Calculated properties

crystal, symmetry, theory, formation energy referenced to the R3m phases of HfSeH₂ and ZrSeH₂ [meV/atom]
HfZrSe₂H₄, Pm, r²SCAN, -0.515